DFT-r2SCAN predicts that BaYMn2S5 in P4/mmm has an optical dielectric constant (real part, 633 nm) of 7.5 and an absorptive part ε_2 of the complex permittivity for 633 nm light of 1.4.
DFT-r2SCAN gives Ba2MgReO6 (barium magnesium rhenium oxide) in Fm-3m an optical dielectric constant (real part, 633 nm) of 4.5 and an absorptive part ε_2 of the complex permittivity for 633 nm light of 0.03.
DFT-r2SCAN predicts that Sr2Pd3Zn2 in C2/m has an optical dielectric constant (real part, 633 nm) of -4.1 and an absorptive part ε_2 of the complex permittivity for 633 nm light of 9.3.
DFT-r2SCAN predicts that CaPt2Al2 in I4/mmm has an optical dielectric constant (real part, 633 nm) of -16 and an absorptive part ε_2 of the complex permittivity for 633 nm light of 13.
DFT-r2SCAN predicts that Hf2WRu5B2 in P4/mbm has an optical dielectric constant (real part, 633 nm) of 21 and an absorptive part ε_2 of the complex permittivity for 633 nm light of 38.
r²SCAN+rVV10 predicts that Tl3In2Br6 in C2/m has an optical dielectric constant (real part, 633 nm) of 6.8 and an absorptive part ε_2 of the complex permittivity for 633 nm light of 2.0.
DFT-r2SCAN predicts that YRhZn3 in P21/m has an optical dielectric constant (real part, 633 nm) of -4.6 and an absorptive part ε_2 of the complex permittivity for 633 nm light of 23.
r²SCAN+rVV10 gives Ba3Au4Bi4 in Immm an optical dielectric constant (real part, 633 nm) of 2.0 and an absorptive part ε_2 of the complex permittivity for 633 nm light of 18.
DFT-r2SCAN gives La2Rh3GeSi4 in P-4m2 an optical dielectric constant (real part, 633 nm) of -2.9 and an absorptive part ε_2 of the complex permittivity for 633 nm light of 14.
DFT-r2SCAN gives Dy2AuAl6Si4 in R-3m an optical dielectric constant (real part, 633 nm) of 7.5 and an absorptive part ε_2 of the complex permittivity for 633 nm light of 22.
DFT-r2SCAN gives Y2SiB3 in Fmmm an optical dielectric constant (real part, 633 nm) of 9.4 and an absorptive part ε_2 of the complex permittivity for 633 nm light of 12.
DFT-r2SCAN predicts that LiCoGe in P4/nmm has an optical dielectric constant (real part, 633 nm) of -2.7 and an absorptive part ε_2 of the complex permittivity for 633 nm light of 19.